According to HSE06, Mg2SrO3 (#71) has a κ_lat (a axis, 300 K, HSE06 BTE) of 9.56 W m⁻¹ K⁻¹, a κ_lat along the b axis at 300 K from the phonon Boltzmann equation in HSE06 of 12.64 W m⁻¹ K⁻¹, a lattice part of the thermal conductivity parallel to c at 300 K (Boltzmann transport theory, HSE06 hybrid DFT) of 8.67 W m⁻¹ K⁻¹, a phonon mean free path at which the normalized cumulative κ_L reaches 0.5 (BTE with HSE06, T = 300 K) of 9.8 nm, a Tr(κ_L)/3 of the isotope-pure crystal at 300 K from the phonon Boltzmann equation with HSE06 of 10.51 W m⁻¹ K⁻¹ and a 4ph share of the total scattering rate of heat-carrying phonons at 300 K (HSE06 phonon BTE) of 10.2 %.

At the HSE06 level, Cu2CaO4 (#88) shows a κ_lat (a axis, 300 K, HSE06 BTE) of 12.80 W m⁻¹ K⁻¹, a κ_lat along the b axis at 300 K from the phonon Boltzmann equation in HSE06 of 12.80 W m⁻¹ K⁻¹, a lattice part of the thermal conductivity parallel to c at 300 K (Boltzmann transport theory, HSE06 hybrid DFT) of 18.65 W m⁻¹ K⁻¹, a phonon mean free path at which the normalized cumulative κ_L reaches 0.5 (BTE with HSE06, T = 300 K) of 54.1 nm, a Tr(κ_L)/3 of the isotope-pure crystal at 300 K from the phonon Boltzmann equation with HSE06 of 14.92 W m⁻¹ K⁻¹ and a 4ph share of the total scattering rate of heat-carrying phonons at 300 K (HSE06 phonon BTE) of 4.0 %.

According to HSE06, Nb2NdCsO7 (#26) has a κ_lat (a axis, 300 K, HSE06 BTE) of 0.83 W m⁻¹ K⁻¹, a κ_lat along the b axis at 300 K from the phonon Boltzmann equation in HSE06 of 2.96 W m⁻¹ K⁻¹, a lattice part of the thermal conductivity parallel to c at 300 K (Boltzmann transport theory, HSE06 hybrid DFT) of 3.25 W m⁻¹ K⁻¹, a phonon mean free path at which the normalized cumulative κ_L reaches 0.5 (BTE with HSE06, T = 300 K) of 7.8 nm, a Tr(κ_L)/3 of the isotope-pure crystal at 300 K from the phonon Boltzmann equation with HSE06 of 2.36 W m⁻¹ K⁻¹ and a 4ph share of the total scattering rate of heat-carrying phonons at 300 K (HSE06 phonon BTE) of 13.4 %.

According to HSE06, Ga2Mn3O8 (#12) (remark: without scattering by spins) has a κ_lat (a axis, 300 K, HSE06 BTE) of 9.00 W m⁻¹ K⁻¹, a κ_lat along the b axis at 300 K from the phonon Boltzmann equation in HSE06 of 14.59 W m⁻¹ K⁻¹, a lattice part of the thermal conductivity parallel to c at 300 K (Boltzmann transport theory, HSE06 hybrid DFT) of 8.10 W m⁻¹ K⁻¹, a Tr(κ_L)/3 of the isotope-pure crystal at 300 K from the phonon Boltzmann equation with HSE06 of 10.54 W m⁻¹ K⁻¹ and a HSE06 BTE lattice thermal conductivity κ_L in the best-conducting direction at 300 K of 14.59 W m⁻¹ K⁻¹.

At the HSE06 level, MgB4 (#62) shows a κ_lat (a axis, 300 K, HSE06 BTE) of 13.16 W m⁻¹ K⁻¹, a κ_lat along the b axis at 300 K from the phonon Boltzmann equation in HSE06 of 17.83 W m⁻¹ K⁻¹, a lattice part of the thermal conductivity parallel to c at 300 K (Boltzmann transport theory, HSE06 hybrid DFT) of 13.93 W m⁻¹ K⁻¹, a phonon mean free path at which the normalized cumulative κ_L reaches 0.5 (BTE with HSE06, T = 300 K) of 31.0 nm, a Tr(κ_L)/3 of the isotope-pure crystal at 300 K from the phonon Boltzmann equation with HSE06 of 16.30 W m⁻¹ K⁻¹ and a 4ph share of the total scattering rate of heat-carrying phonons at 300 K (HSE06 phonon BTE) of 9.1 %.

According to HSE06, NbEuNaKO5 (#129) (remark: without scattering by spins) has a κ_lat (a axis, 300 K, HSE06 BTE) of 3.32 W m⁻¹ K⁻¹, a κ_lat along the b axis at 300 K from the phonon Boltzmann equation in HSE06 of 3.32 W m⁻¹ K⁻¹, a lattice part of the thermal conductivity parallel to c at 300 K (Boltzmann transport theory, HSE06 hybrid DFT) of 2.17 W m⁻¹ K⁻¹, a Tr(κ_L)/3 of the isotope-pure crystal at 300 K from the phonon Boltzmann equation with HSE06 of 2.94 W m⁻¹ K⁻¹ and a HSE06 BTE lattice thermal conductivity κ_L in the best-conducting direction at 300 K of 3.32 W m⁻¹ K⁻¹.

At the HSE06 level, Ga3O3N (R-3m) shows a κ_lat (a axis, 300 K, HSE06 BTE) of 14.28 W m⁻¹ K⁻¹, a κ_lat along the b axis at 300 K from the phonon Boltzmann equation in HSE06 of 14.28 W m⁻¹ K⁻¹, a lattice part of the thermal conductivity parallel to c at 300 K (Boltzmann transport theory, HSE06 hybrid DFT) of 14.49 W m⁻¹ K⁻¹, a phonon mean free path at which the normalized cumulative κ_L reaches 0.5 (BTE with HSE06, T = 300 K) of 119.9 nm, a Tr(κ_L)/3 of the isotope-pure crystal at 300 K from the phonon Boltzmann equation with HSE06 of 14.46 W m⁻¹ K⁻¹ and a 4ph share of the total scattering rate of heat-carrying phonons at 300 K (HSE06 phonon BTE) of 9.0 %.

According to HSE06, ScBiCa2O6 (#14) has a κ_lat (a axis, 300 K, HSE06 BTE) of 3.95 W m⁻¹ K⁻¹, a κ_lat along the b axis at 300 K from the phonon Boltzmann equation in HSE06 of 3.86 W m⁻¹ K⁻¹, a lattice part of the thermal conductivity parallel to c at 300 K (Boltzmann transport theory, HSE06 hybrid DFT) of 4.21 W m⁻¹ K⁻¹, a phonon mean free path at which the normalized cumulative κ_L reaches 0.5 (BTE with HSE06, T = 300 K) of 39.2 nm, a Tr(κ_L)/3 of the isotope-pure crystal at 300 K from the phonon Boltzmann equation with HSE06 of 4.09 W m⁻¹ K⁻¹ and a 4ph share of the total scattering rate of heat-carrying phonons at 300 K (HSE06 phonon BTE) of 12.8 %.

At the HSE06 level, CaBaSi (#62) shows a κ_lat (a axis, 300 K, HSE06 BTE) of 1.79 W m⁻¹ K⁻¹, a κ_lat along the b axis at 300 K from the phonon Boltzmann equation in HSE06 of 2.23 W m⁻¹ K⁻¹, a lattice part of the thermal conductivity parallel to c at 300 K (Boltzmann transport theory, HSE06 hybrid DFT) of 1.92 W m⁻¹ K⁻¹, a phonon mean free path at which the normalized cumulative κ_L reaches 0.5 (BTE with HSE06, T = 300 K) of 40.0 nm, a Tr(κ_L)/3 of the isotope-pure crystal at 300 K from the phonon Boltzmann equation with HSE06 of 2.00 W m⁻¹ K⁻¹ and a four-phonon contribution to the total scattering rate of heat-carrying phonons at 300 K (HSE06) of 9.3 %.

According to HSE06, Mg2Ge3O8 (#186) has a κ_lat (a axis, 300 K, HSE06 BTE) of 15.71 W m⁻¹ K⁻¹, a κ_lat along the b axis at 300 K from the phonon Boltzmann equation in HSE06 of 15.71 W m⁻¹ K⁻¹, a lattice part of the thermal conductivity parallel to c at 300 K (Boltzmann transport theory, HSE06 hybrid DFT) of 9.63 W m⁻¹ K⁻¹, a phonon mean free path at which the normalized cumulative κ_L reaches 0.5 (BTE with HSE06, T = 300 K) of 58.1 nm, a Tr(κ_L)/3 of the isotope-pure crystal at 300 K from the phonon Boltzmann equation with HSE06 of 13.96 W m⁻¹ K⁻¹ and a 4ph share of the total scattering rate of heat-carrying phonons at 300 K (HSE06 phonon BTE) of 2.1 %.

According to HSE06, Pr2TiO5 (Pnma) has a κ_lat (a axis, 300 K, HSE06 BTE) of 3.97 W m⁻¹ K⁻¹, a κ_lat along the b axis at 300 K from the phonon Boltzmann equation in HSE06 of 7.47 W m⁻¹ K⁻¹, a lattice part of the thermal conductivity parallel to c at 300 K (Boltzmann transport theory, HSE06 hybrid DFT) of 3.46 W m⁻¹ K⁻¹, a phonon mean free path at which the normalized cumulative κ_L reaches 0.5 (BTE with HSE06, T = 300 K) of 42.9 nm, a Tr(κ_L)/3 of the isotope-pure crystal at 300 K from the phonon Boltzmann equation with HSE06 of 4.98 W m⁻¹ K⁻¹ and a 4ph share of the total scattering rate of heat-carrying phonons at 300 K (HSE06 phonon BTE) of 4.6 %.

At the HSE06 level, WGd2O6 (#19) (remark: without scattering by spins) shows a κ_lat (a axis, 300 K, HSE06 BTE) of 2.95 W m⁻¹ K⁻¹, a κ_lat along the b axis at 300 K from the phonon Boltzmann equation in HSE06 of 3.01 W m⁻¹ K⁻¹, a lattice part of the thermal conductivity parallel to c at 300 K (Boltzmann transport theory, HSE06 hybrid DFT) of 3.01 W m⁻¹ K⁻¹, a Tr(κ_L)/3 of the isotope-pure crystal at 300 K from the phonon Boltzmann equation with HSE06 of 3.00 W m⁻¹ K⁻¹ and a HSE06 BTE lattice thermal conductivity κ_L in the best-conducting direction at 300 K of 3.01 W m⁻¹ K⁻¹.